DFT results

1. triclinic NbWS4 in P1, neutral V_W defect, 36-atom cell, from the pure elements: DFT (r2SCAN) (remark: doubtful: it includes the strain energy of another functional's geometry) energy of formation 6.05 eV
2. orthorhombic Sc2InN3 in Pmmm, neutral V_Sc defect (site 2 of 3), 48-atom cell, from the pure elements: mBEEF (remark: doubtful: it includes the strain energy of another functional's geometry) energy of formation 9.34 eV
3. trigonal MgCdZn6O8 in P3m1, neutral Cd_Zn defect (site 2 of 2), 32-atom cell, from the pure elements: WC (remark: doubtful: it includes the strain energy of another functional's geometry) energy of formation 1.35 eV
4. double perovskite LiLa2MoO6, neutral V_Mo defect, 40-atom cell, from the pure elements: DFT (r2SCAN) energy of formation 6.99 eV